{"compound": "HfTi3WC5", "space_group": "No. 160", "method": "GGA-PBEsol", "near-Fermi-level density of states (DOS, window half-width ≈ 0.2 eV) [states/eV per atom]": 0.255}